Formula	Symmetry	System	Functional	Density of states within about 0.2 eV of the Fermi level [states/eV per atom]
Sn₂Cd₃SSe₄	R3m	-	DFT-LDA	0.100
zirconium nickel phosphide ZrNi₂P₂	I4/mmm	biaxially strained by +0.5% in the (100) plane	DFT-LDA	0.402